Simulation summary

When the (11-20) surface of MgZnO2 [P3m1] (8.2 Å film) is calculated with PET-OMat-S (machine-learned potential), the surface energy per unit area is 1.13 J/m2.